## clean ruthenium (0001) surface, reaction HfCp2Me2 → C12H15Hf* + H* (by C-H scission; HfCp2Me2 = bis(cyclopentadienyl)dimethylhafnium) at a full inhibitor layer of butanal (bound by butanal → C4H7O* + ½ H2; 3.8 per nm²), 1.57 nm² surface unit cell
r2SCAN+rVV10 results
remark: not checked against measurements; the inhibitors move aside, over an unknown barrier
transition-state energy relative to the separated reactants: 1.39 eV
ΔE‡ (from the adsorbed state): 2.11 eV
TS energy on the inhibited surface relative to that on the uninhibited surface, each at its best site: 2.78 eV
adsorbed-product state energy with respect to the isolated reactants: 0.00 eV

## amorphous WO3 with 4.1 OH per nm² (a model of tungsten's native oxide), reaction MoCl5 → MoCl4* + Cl* at a full inhibitor layer of 3-hexyne (bound by hexyne + H* → C6H11*; 2.7 per nm²), less one molecule per cell,, 1.46 nm² cell
rev-vdW-DF2//r2SCAN+rVV10 results
remark: not checked against measurements; one patch of a glass that a learned potential made
transition-state energy relative to the separated reactants: 0.10 eV
ΔE‡ (from the adsorbed state): 0.80 eV
TS energy on the inhibited surface relative to that on the uninhibited surface, each at its best site: 0.65 eV
adsorbed-product state energy with respect to the isolated reactants: -0.85 eV

## amorphous HfO$_2$ surface with an OH density of 6.7 nm⁻², reaction Hf(NMe2)4 → HfC8H24N4(H)* (in which the surface's O-H bond parts, with what it took from the surface in brackets; Hf(NMe2)4 = tetrakis(dimethylamido)hafnium) at a full inhibitor layer of phenylphosphonic acid (bound by PhPO3H2 + OH* → PC6H5O3* + H* + H2O; 3.3 per nm²), less one molecule per cell,, 1.19 nm² surface unit cell
optB88-vdW//r2SCAN+rVV10 results
remark: not checked against measurements; one patch of a glass that a learned potential made; the top may be a constrained point on the way into the layer
transition-state energy relative to the separated reactants: -0.81 eV

## bare W(110), reaction Hf(MeCp)2Me2 → Hf(MeCp)Me2* + MeCp* (Hf(MeCp)2Me2 = dimethylbis(methylcyclopentadienyl)hafnium) at a full inhibitor layer of butanethiol (bound by BuSH → C4H9S* + ½ H2; 6.1 per nm²), less one molecule per cell,, 1.48 nm² cell
r2SCAN+rVV10 results
remark: not checked against measurements; from a constrained structure, not a true saddle; the inhibitors move aside, over an unknown barrier; the reference layer relaxed to a lower form
transition-state energy relative to the separated reactants: 5.86 eV
ΔE‡ (from the adsorbed state): 6.51 eV

## OH-covered wurtzite CoO(0001) (5.7 bridging OH/nm²) as a model for the native oxide on Co, reaction O-[C4H12NSi]* + Hf(NMe2)4 → O-Hf(NMe2)3* + [C4H12NSi]NMe2 (Hf(NMe2)4 = tetrakis(dimethylamido)hafnium) at a full inhibitor layer of bis(dimethylamino)dimethylsilane (bound by SiMe2(NMe2)2 + H* → SiC4H12N* + C2H7N; 2.8 per nm²), 1.40 nm² surface unit cell
HSE06-D3(BJ)//r2SCAN+rVV10 results
remark: not checked against measurements; from a constrained structure, not a true saddle; other bonds change too
transition-state energy relative to the separated reactants: 4.22 eV
ΔE‡ (from the adsorbed state): 4.88 eV

## amorphous MoO$_3$ slab with a surface OH density of 4.1 per nm², modeling the native oxide on molybdenum, reaction O-[C4H12NSi]* + MoO2Cl2 → O-MoO2Cl* + [C4H12NSi]Cl at a full inhibitor layer of bis(dimethylamino)dimethylsilane (bound by SiMe2(NMe2)2 + H* → SiC4H12N* + C2H7N; 2.0 per nm²), less one molecule per cell,, 1.46 nm² surface unit cell
rev-vdW-DF2//r2SCAN+rVV10 results
remark: not checked against measurements; one patch of a glass that a learned potential made
transition-state energy relative to the separated reactants: 0.85 eV
ΔE‡ (from the adsorbed state): 1.42 eV
adsorbed-product state energy with respect to the isolated reactants: -0.01 eV
overall reaction energy, separated reactants to separated products: 0.66 eV

## bare Cu(100), reaction [C6H6N]* + Ru(EtCp)2 → EtCp* + [C6H6N]Ru(EtCp) (Ru(EtCp)2 = bis(ethylcyclopentadienyl)ruthenium) at a full inhibitor layer of aniline (bound by aniline → C6H6N* + ½ H2; 3.9 per nm²), 1.01 nm² cell
optB88-vdW//r2SCAN+rVV10 results
remark: not checked against measurements; a higher saddle may lie on the way; a surface atom is drawn up, over an unknown barrier; an inhibitor lifts off the surface, over an unknown barrier; from a constrained structure, not a true saddle; the true top may be higher
transition-state energy relative to the separated reactants: 2.91 eV

## amorphous SiO2 with 4.1 OH per nm², reaction O-H* + HfCl4 → O-HfCl3* + HCl at a full inhibitor layer of phenol (bound by phenol + OH* → C6H5O* + H2O; 4.1 per nm²), less one molecule per cell,, 1.45 nm² cell
ωB97M-V//r2SCAN+rVV10 results
remark: not checked against measurements; one patch of a glass that a learned potential made; the slab has a lower form
transition-state energy relative to the separated reactants: 0.47 eV
ΔE‡ (from the adsorbed state): 1.16 eV
TS energy on the inhibited surface relative to that on the uninhibited surface, each at its best site: 1.18 eV
adsorbed-product state energy with respect to the isolated reactants: -0.15 eV
overall reaction energy, separated reactants to separated products: -0.10 eV

## bare TiN(100) slab, reaction C6H13S* + H2 → HexSH + H* at a full inhibitor layer of hexanethiol (bound by HexSH → C6H13S* + ½ H2; 5.6 per nm²), 1.78 nm² surface unit cell
r2SCAN+rVV10 results
remark: this method missed its lab check on layers' densities and losses; a higher saddle may lie on the way
transition-state energy relative to the separated reactants: 1.14 eV
largest barrier from any local minimum along the path: 0.74 eV

## clean molybdenum (110) surface, reaction AlCl3 → AlCl2* + Cl* at a full inhibitor layer of (dimethylamino)trimethylsilane (bound by SiMe3(NMe2) → SiC5H14N* + ½ H2; 2.0 per nm²), 1.54 nm² surface unit cell
optB88-vdW//r2SCAN+rVV10 results
remark: not checked against measurements; a higher saddle may lie on the way; the inhibitors move aside, over an unknown barrier
transition-state energy relative to the separated reactants: -2.16 eV
TS energy on the inhibited surface relative to that on the uninhibited surface, each at its best site: 0.26 eV